Computed values

DFT (PBEsol) gives a neutral Ni vacancy (site 3 of 5) in Mn3FeNi12 in Cmmm (32-atom cell) an average DOS within approximately ±0.4 eV of the Fermi level of 1.048 states/eV per atom, a spin polarisation in the vicinity of the Fermi level of 4.15 %, a net magnetic moment of the simulation cell (spin only) of 37.36 Bohr magnetons and a largest atomic spin magnetic moment of 3.237 Bohr magnetons.
r2SCAN+SOC predicts that tetragonal Pd4As in P-421c, tetragonal (remark: doubtful: it includes the strain energy of another functional's geometry) has a ΔE_f of -0.30 eV/atom.
DFT (PBEsol) predicts that orthorhombic Rh8ZrSb2 in Immm, orthorhombic has a ΔE_f of -0.37 eV/atom.
MACE-MPA-0 (machine-learned potential) gives the (11-20) surface of Sr3Ca5 in R-3m (6.0 Å film) an E_surf of 0.38 J m⁻².